According to r2SCAN+rVV10 and r2SCAN, monoclinic YBi3S6 (P21/m, no. 11) has an average longitudinal optical (LO) phonon energy of 28 meV.
At the DFT-PBEsol level, Fe9Co7 (Pm-3m) shows a majority-spin plasma energy of 5.3 eV, a majority-spin DOS at E_F of 0.15 per eV per atom, an electron-phonon coupling strength in the majority-spin channel of 0.072, an electron–phonon transport coupling constant λ_tr for majority-spin carriers of 0.067, a plasma frequency of the minority-spin carriers of 2.5 eV and a N(E_F) for minority spin of 0.42 per eV per atom.
According to DFT-r2SCAN, orthorhombic BaAlSi4O3N5 (Cmc21, no. 36) (evaluated at temperature T = 600 K) has a phonon thermal conductivity of 2.2 W m-1 K-1, a lattice thermal conductivity κ_l in the absence of isotopic disorder of 2.2 W m-1 K-1, a lattice thermal conductivity at a grain size of 100 nm of 2.1 W m-1 K-1, a thermal diffusivity due to phonons of 0.80 mm²/s, a ρc_v of 2.72 MJ/(m³ K) and a heat-capacity-weighted anharmonic linewidth (% of frequency) of 4.4.
At the DFT-r2SCAN level, CsRu2As2 (I4/mmm) shows an electrical resistivity along the a axis at 300 K of 23 micro-ohm cm and a resistivity parallel to c at 300 K of 210 micro-ohm cm.
According to DFT-r2SCAN, monoclinic Na2Ba2B10O17(OH)2 (C2, no. 5) (evaluated at temperature T = 300 K) has a heat-carrier mean free path (median) of 23 nm, a median speed of heat-carrying phonons of 3.3 km/s and a median τ of heat-carrying phonons of 6.5 ps.
At the r2SCAN with spin–orbit coupling level, electrons in Ba3ZnON2 (P4/mmm) (remark: The undoped crystal's own electrons and holes change the coefficient by 10 μV/K or more up to 10¹⁸ per cm³ at 600 K and up to 10¹⁹ at 900 K, and the second set's often at heavier doping and lower temperature too. Those values hang on the gap, and on giving electrons and holes the same relaxation time. r2SCAN usually makes a gap too narrow. HSE06 gives these bands a gap of 1.21 eV) shows an absolute Seebeck coefficient S(T = 300 K) at doping level N = 1e+18 cm⁻³ of -496 μV/K, an absolute Seebeck coefficient S(T = 300 K) at doping level N = 1e+19 cm⁻³ of -302 μV/K, an absolute Seebeck coefficient S(T = 300 K) at doping level N = 1e+20 cm⁻³ of -132 μV/K and an absolute Seebeck coefficient S(T = 300 K) at doping level N = 1e+21 cm⁻³ of -39 μV/K.
According to HSE06 with spin–orbit coupling, electrons in Ca3InAs2N (Immm) has a (S²σ/τ)_max at T = 300 K of 3.5 ×10¹⁰ W/(m K² s), a (S²σ/τ)_max at T = 600 K of 13 ×10¹⁰ W/(m K² s) and a (S²σ/τ)_max at T = 900 K of 25 ×10¹⁰ W/(m K² s).
According to HSE06 with spin–orbit coupling, valence-band holes in triclinic BaSb2F12 (barium hexafluoroantimonate) (P-1, no. 2) (remark: The holes are so heavy that they may hop rather than move in bands, which the calculation assumes) has an absolute Seebeck coefficient S(T = 900 K) at doping level N = 1e+18 cm⁻³ of 919 μV/K, an absolute Seebeck coefficient S(T = 900 K) at doping level N = 1e+19 cm⁻³ of 721 μV/K, an absolute Seebeck coefficient S(T = 900 K) at doping level N = 1e+20 cm⁻³ of 523 μV/K and an absolute Seebeck coefficient S(T = 900 K) at doping level N = 1e+21 cm⁻³ of 325 μV/K.